Simulation summary

[DFT (PBEsol)] bare Ta(110), band of the bend of CH bonded to two C and Ru (the 2nd highest in wavenumber of 6 such; one mode per cell) at the reacting site after the step RuCp2 → Ru(C5H5)* + C5H5*, 1.2 nm² cell (remark: such values missed their lab check in r2SCAN+rVV10; the product may have lower forms): harmonic vibrational frequency = 1223 cm^-1
[r2SCAN+rVV10] otherwise H-covered 4H-SiC(11-20), band of the bend of SiH bonded to three C (mixed with the Si-C stretch of C bonded to four Si; the highest in wavenumber of 3 such; one mode per cell) at the reacting site after the step SiH4(g) → SiH3* + H* (at two bonded surface atoms (bare Si and bare C)), 1.1 nm² cell (remark: the product may have lower forms): harmonic vibrational frequency = 911 cm^-1
[DFT (r2SCAN)] beta-gallium sesquioxide, nitrogen dopant on an oxygen site adjacent to a germanium dopant on a gallium site, charge 0, at a 4-fold site of Ga and a 4-fold site of O, Cs symmetry, local vibrational mode: the only one, mainly a stretch of Ge-N (remark: its lab check passed, but had no case like this): harmonic frequency = 870 cm^-1, harmonic frequency ω with nitrogen-15 substituted for the defect's nitrogen-14 atom = 848 cm^-1
[DFT (PBEsol)] (101)-oriented alpha-cristobalite SiO2 with 4.9 Q3 Si-OH surface sites per nm², band of the Si-O stretch of OH bonded to Si (mixed with the bend of OH bonded to Si; motion of the slab's own bonds; 5 modes per cell) at the reacting site before the step Y-O-H* + HfCl4 → Y-O-HfCl3* + HCl (earlier: YCp3 binds at O-H and loses Cp as CpH, then H2O replaces the grafted group's Cp with OH, releasing CpH (twice)), in-plane cell area of 1.6 nm² (remark: such values missed their lab check in r2SCAN+rVV10; one OH had gained or lost an atom beforehand, which the equation doesn't show): intensity-weighted mean harmonic frequency = 936 cm^-1
[DFT (r2SCAN)] monoclinic ZrO2 in P21/c, Si on Zr's site next to Y on Zr's site, charge -1, C1 symmetry, local vibrational mode: the highest of 3 (remark: its lab check passed, but had no case like this): harmonic frequency = 919 cm^-1, harmonic frequency with the defect's ²⁸Si replaced by ³⁰Si = 908 cm^-1, harmonic frequency ω with an O atom 1.64 Å away from the defect's Si labeled as ¹⁸O instead of ¹⁶O = 912 cm^-1
[DFT (PBEsol)] β-Si3N4(0001) (NH2: 6.0 nm⁻², NH: 6.0 nm⁻²), band of the antisymmetric N-H stretch of weakly hydrogen-bonded NH2 bonded to Si (3 modes per cell) at the reacting site before the step N-H* + Mo(NtBu)2(NMe2)2 → N-Mo(NtBu)2(NMe2)* + HNMe2, in-plane cell area of 1.5 nm² (remark: such values missed their lab check in r2SCAN+rVV10): intensity-weighted mean harmonic frequency = 3509 cm^-1
[r2SCAN+rVV10] uncovered (111) face of aluminum, band of the Al-O stretch of O bonded to Al and Mo (the higher in wavenumber of 2 such; one mode per cell) at the reacting site after the step MoO2Cl2 → MoO2Cl* + Cl*, in-plane cell area of 1.1 nm² (remark: such values missed their lab check in r2SCAN+rVV10; the product may have lower forms): harmonic vibrational frequency = 621 cm^-1
[HSE06 at r2SCAN's lattice] zircon-type hafnium(IV) silicate, oxygen vacancy defect adjacent to a phosphorus dopant on a silicon site, charge -3, C1 symmetry, local vibrational mode: the only one, mainly a stretch of O-P, in a phonon gap (remark: its lab check passed, but had no case like this; may lie within the host's longitudinal optical band): harmonic frequency = 722 cm^-1